According to r²SCAN, white tin (elemental tin) has an E_f of 0.13 eV per atom. Experiment gives Sn (grey tin, Fd-3m) a formation enthalpy of -2.09 kJ/mol (298 K, relative to white tin).